Calculated properties

BEEF-vdW predicts that MgLiCuSiSTe3 (P1) (remark: doubtful) has an electron band mass of 0.22 m₀. rVV10 gives a 2D form of Cl1 Sb1 Se1 (P2_1/m, no. 11) (3-layer) an electron band mass of 0.24 m₀. HSE06 predicts that Pb2 S1 Se1 Sn1 Te1 (Cm, no. 8) has an electron band mass of 0.16 m₀. AK13 predicts that MgHfN2 (P3m1) has an electron band mass of 0.86 m₀. PBEsol predicts that CaZnSi2N4 (I-4) has an electron band mass of 0.34 m₀. optPBE-vdW predicts that O6 Pb1 Sr4 (R-3c, no. 167) has an electron band mass of 0.39 m₀. HLE16 predicts that ordered AlAs0.5Sb0.5 (Pmc2_1, no. 26) has an electron band mass of 0.13 m₀. GLLB-SC predicts that a 2D form of ordered HfS0.5Se1.5 (Pmn2_1, no. 31) (3-layer) has an electron band mass of 0.39 m₀. HSE06+D3 gives a 2D form of Hf1 S3 Se3 Zr2 (R3, no. 146) (1L) an electron band mass of 0.42 m₀. PBEsol gives Al1 B1 Ga2 N8 Sc4 (P1, no. 1) an electron band mass of 1.03 m₀. r2SCAN predicts that Ag1 Ba1 In1 P2 (C2/m, no. 12) has an electron band mass of 0.16 m₀. r2SCAN+D3(BJ) predicts that Mo1 S2 Se2 W1 (Pmc2_1, no. 26) has an electron band mass of 0.62 m₀.